Simulation summary

At the r²SCAN level, dilute-limit Sc incorporation in W shows a heat of solution of scandium on the tungsten sublattice of 0.33 eV, an E_sol(Sc_W) at the solubility limit of 0.33 eV, a Sc_W defect relaxation volume ΔV_rel of 2.3 Å³ and a binding energy E_bind of the Sc–vacancy pair (Sc on the W sublattice) of 0.15 eV.